{"formula": "ZrNbC₂", "sg": "No. 166", "xc": "GGA-PBE", "electronic density of states near the Fermi level (within about 0.2 eV) [states/eV per atom]": 0.312, "mean carrier speed at the Fermi energy [10⁵ m/s]": 6.402}
{"formula": "ordered TaAs₀.₅P₀.₅", "sg": "No. 44", "case": "(010)-oriented surface, 10.2 Å thin film", "xc": "GGA-PBE", "electronic density of states near the Fermi level (within about 0.2 eV) [states/eV per atom]": 0.517}
{"formula": "HfTi₂N₃", "sg": "No. 71", "case": "(010)-oriented surface, 6.5 Å thin film", "xc": "GGA-PBE", "electronic density of states near the Fermi level (within about 0.2 eV) [states/eV per atom]": 0.385}
{"formula": "rock-salt CrN", "sg": "Fm-3m", "case": "(110) surface, 7.2 Å film", "xc": "GGA-PBE", "remark": "not the ground state; doubtful", "electronic density of states near the Fermi level (within about 0.2 eV) [states/eV per atom]": 0.892, "spin polarization near the Fermi level [%]": 26.85, "max. atomic spin moment ms [μ_B]": 2.050}
{"formula": "hcp rhodium metal", "sg": "No. 194", "case": "(0001)-oriented surface, 6.5 Å thin film", "xc": "rSCAN", "electronic density of states near the Fermi level (within about 0.2 eV) [states/eV per atom]": 1.980}
{"formula": "RuNi", "sg": "R-3m", "case": "(10-10) surface, 5.2 Å film", "xc": "r²SCAN", "electronic density of states near the Fermi level (within about 0.2 eV) [states/eV per atom]": 1.753}
{"formula": "SnAl2", "sg": "P6222", "case": "(0001) surface, 13.0 Å film", "xc": "PBE+D3(BJ)", "electronic density of states near the Fermi level (within about 0.2 eV) [states/eV per atom]": 0.470}
{"formula": "PtPd₂Ni₃Si₃", "sg": "No. 38", "case": "(010)-oriented surface, 10.6 Å thin film", "xc": "GGA-PBE", "electronic density of states near the Fermi level (within about 0.2 eV) [states/eV per atom]": 0.355}